First-principles data

PBEsol on r²SCAN+rVV10 geometries predicts that a slab model of the monoclinic HfO2 (001) surface (P21/c, free-standing, 6 cation layers) (2×1 supercell, non-passivated, 2 Nd_Hf and 1 V_O in each 53 Å² cell, dopants placed in the interior (middle) layers) (remark: not checked against measurements; the doped film is only metastable) has a solution energy (taking up hexagonal Nd2O3 and giving off monoclinic HfO2) of 0.869 eV per Nd and a magnitude of the change on doping in the vacuum-level step of 0.53 eV.